Calculated properties

With r2SCAN-D4//ωB97X-D3(BJ), we obtain for the gas-phase ligand exchange GeH4 + Al(N(CH3)2)3 → GeH3N(CH3)2 + AlH(N(CH3)2)2 (remark: not checked against measurements; the saddle lies below the separated products) an activation enthalpy at 298 K relative to the separated reactants on the singlet surface of 43.9 kJ mol⁻¹.

Calculations on the gas-phase silylation NiCl2 + SiHCl3 → Ni(SiCl3)Cl + HCl with CCSD(T)//ωB97X-D3(BJ) (ωB97X-V for some structures) (remark: not checked against measurements; the saddle lies below the separated products; a large T1 diagnostic; its basis overbinds saddles with such heavy atoms, so the barrier is probably too low) yield an activation enthalpy at 298 K relative to the separated reactants on the singlet surface of 32.0 kJ mol⁻¹.

Calculations on the exchange reaction GeCl₄(g) + Ga(CH₃)₃(g) → GeCl₃CH₃(g) + Ga(CH₃)₂Cl(g) with PBE0-D3(BJ)//ωB97X-D3(BJ) (remark: not checked against measurements) yield an activation enthalpy at 298 K relative to the separated reactants on the singlet surface of 67.7 kJ mol⁻¹.

With ωB97M-V//ωB97X-D3(BJ), we obtain for the gas-phase protolysis Hf(N(CH3)2)3Cp + HI → Hf(N(CH3)2)3I + CpH (remark: this method missed its lab check on activation energies; a far lower saddle may exist) an activation enthalpy at 298 K relative to the separated reactants on the singlet surface of 114.2 kJ mol⁻¹.

Calculations on the gas-phase reaction RuOF₄ + HBr → RuOBrF₃ + HF with ωB97M-V//ωB97X-D3(BJ) (remark: this method missed its lab check on activation energies; part of the path wasn't followed, so the barrier may be higher) yield an activation enthalpy at 298 K relative to the separated reactants on the singlet surface of 41.6 kJ mol⁻¹.

Calculations on the gas-phase reaction Ta(OH)Cl₄ + H₂O → Ta(OH)₂Cl₃ + HCl with PBE0-D3(BJ)//ωB97X-D3(BJ) (remark: the same calculation in ωB97M-V missed its lab check on activation energies; the saddle lies below the separated products) yield an activation enthalpy at 298 K relative to the separated reactants on the singlet surface of -0.4 kJ mol⁻¹.

Calculations on the gas-phase abstraction Pt(CH3)3Cp + NH2 → Pt(CH2)(CH3)2Cp + NH3 with PBE0-D3(BJ)//ωB97X-D3(BJ) (remark: the same calculation in ωB97M-V missed its lab check on activation energies) yield an activation enthalpy at 298 K relative to the separated reactants on the doublet surface of 6.2 kJ mol⁻¹.

Calculations on the gas-phase protolysis Co(EtCp)2 + CH3OH → Co(CH3O)(EtCp) + EtCpH (EtCpH: 1-ethylcyclopentadiene) with ωB97M-V//ωB97X-D3(BJ) (remark: this method missed its lab check on activation energies; part of the path wasn't followed, so the barrier may be higher) yield an activation enthalpy at 298 K relative to the separated reactants on the doublet surface of 94.2 kJ mol⁻¹.

With ωB97M-V//ωB97X-D3(BJ), we obtain for the gas-phase reaction MoCp2 + SiF(OH)(OSiH3)2 → MoH(OSiF(OSiH3)2)Cp2 (second reactant: a molecular model of a silanol beside a fluoride; surface modeled: silica) (remark: not checked against measurements) an activation enthalpy at 298 K relative to the separated reactants on the singlet surface of 22.5 kJ mol⁻¹.

With PBE0-D3(BJ)//ωB97X-D3(BJ), we obtain for the gas-phase insertion SiH(N(CH3)2)3 + GeH2 → CH3N(CH3)Si(GeH3)(N(CH3)2)N(CH3)CH3 (remark: the same calculation in ωB97M-V missed its lab check on activation energies) an activation enthalpy at 298 K relative to the separated reactants on the singlet surface of -58.1 kJ mol⁻¹.

Calculations on the gas-phase ligand exchange between Sc(N(CH₃)₂)3 and SiH₄ yielding Sc(N(CH₃)₂)2(SiH₃) and HN(CH₃)₂ with PBE0-D3(BJ)//ωB97X-D3(BJ) (remark: not checked against measurements; the saddle lies below the separated products) yield an activation enthalpy at 298 K relative to the separated reactants on the singlet surface of 26.1 kJ mol⁻¹.

With r2SCAN-D4//ωB97X-D3(BJ), we obtain for the gas-phase protolysis Ti(CH3)2Cp2 + N2H4 → Ti(NH2NH)(CH3)2Cp + CpH (remark: the same calculation in ωB97M-V missed its lab check on activation energies) an activation enthalpy at 298 K relative to the separated reactants on the singlet surface of 58.3 kJ mol⁻¹.

Calculations on the gas-phase reaction Ti(OH)F₃ + H₂O → Ti(OH)₂F₂ + HF with CCSD(T)//ωB97X-D3(BJ) (remark: the same calculation in ωB97M-V missed its lab check on activation energies; the saddle lies below the separated products; its basis overbinds saddles with such heavy atoms, so the barrier is probably too low) yield an activation enthalpy at 298 K relative to the separated reactants on the singlet surface of 27.8 kJ mol⁻¹.

With ωB97M-V//ωB97X-D3(BJ), we obtain for the gas-phase protolysis Ga(C2H5)I2 + HI → GaI3 + C2H6 (remark: this method missed its lab check on activation energies) an activation enthalpy at 298 K relative to the separated reactants on the singlet surface of 52.0 kJ mol⁻¹.

Calculations on the gas-phase insertion MoCp2Cl2 + SiF2 → Mo(SiClF2)Cp2Cl with PW6B95-D3(BJ)//ωB97X-D3(BJ) (remark: the same calculation in ωB97M-V missed its lab check on activation energies; spin-contaminated) yield an activation enthalpy at 298 K relative to the separated reactants on the singlet surface of 14.8 kJ mol⁻¹.

Calculations on the gas-phase abstraction Sc(Me-amd)3 + CH3 → Sc(CH3NC(CH2)NCH3)(Me-amd)2 + CH4 (Me-amd: N,N'-dimethylacetamidinate) with PBE0-D3(BJ)//ωB97X-D3(BJ) (remark: the same calculation in ωB97M-V missed its lab check on activation energies) yield an activation enthalpy at 298 K relative to the separated reactants on the doublet surface of 22.3 kJ mol⁻¹.

With ωB97M-V//ωB97X-D3(BJ), we obtain for Co(tmeda)Cl₂ + O → Co(CH₃N(CH₂)CH₂CH₂N(CH₃)CH₃)Cl₂ + OH in the gas phase (tmeda: tetramethylethylenediamine) (remark: this method missed its lab check on activation energies; spin-contaminated; a far lower saddle may exist) an activation enthalpy at 298 K relative to the separated reactants on the doublet surface of -32.8 kJ mol⁻¹.

With r2SCAN-D4//ωB97X-D3(BJ), we obtain for the gas-phase ligand exchange TaH3Cp2 + SiH2Cl2 → TaH2Cp2Cl + SiH3Cl (remark: not checked against measurements; part of the path wasn't followed, so the barrier may be higher) an activation enthalpy at 298 K relative to the separated reactants on the singlet surface of 80.3 kJ mol⁻¹.

With ωB97M-V//ωB97X-D3(BJ), we obtain for the ligand exchange Pt(acac)2 + SiH₂Cl₂ → PtH(acac) + SiHCl₂OC(CH₃)(CHC(CH₃)(O)) in the gas phase (acac: acetylacetonate) (remark: not checked against measurements) an activation enthalpy at 298 K relative to the separated reactants on the singlet surface of 101.6 kJ mol⁻¹.

With PW6B95-D3(BJ)//ωB97X-D3(BJ), we obtain for the gas-phase reaction Hf(MeCp)2(CH3)2 + Si(OH)(NH2)3 → Hf(OSi(NH2)3)(MeCp)2(CH3) + CH4 (second reactant: a molecular model of a silanol on nitride; surface modeled: silicon nitride) (remark: not checked against measurements) an activation enthalpy at 298 K relative to the separated reactants on the singlet surface of 0.4 kJ mol⁻¹.

With ωB97M-V//ωB97X-D3(BJ), we obtain for the gas-phase protolysis Mo(N(CH3)2)4 + CH3CH(CH3)OH → Mo(CH3CH(CH3)O)(N(CH3)2)3 + HN(CH3)2 (remark: this method missed its lab check on activation energies) an activation enthalpy at 298 K relative to the separated reactants on the singlet surface of 7.1 kJ mol⁻¹.

Calculations on the gas-phase reaction Hf(OH)₃F + H₂O → Hf(OH)₄ + HF with PBE0-D3(BJ)//ωB97X-D3(BJ) (remark: the same calculation in ωB97M-V missed its lab check on activation energies; the saddle lies below the separated products) yield an activation enthalpy at 298 K relative to the separated reactants on the singlet surface of 9.7 kJ mol⁻¹.

Calculations on the gas-phase protolysis MoCp2Cl2 + N2H4 → Mo(NH2NH)CpCl2 + CpH with ωB97M-V//ωB97X-D3(BJ) (remark: this method missed its lab check on activation energies; a far lower saddle may exist) yield an activation enthalpy at 298 K relative to the separated reactants on the singlet surface of 87.3 kJ mol⁻¹.

With PW6B95-D3(BJ)//ωB97X-D3(BJ), we obtain for the gas-phase protolysis MoOClI3 + HI → MoOI4 + HCl (remark: the same calculation in ωB97M-V missed its lab check on activation energies; part of the path wasn't followed, so the barrier may be higher) an activation enthalpy at 298 K relative to the separated reactants on the singlet surface of 26.6 kJ mol⁻¹.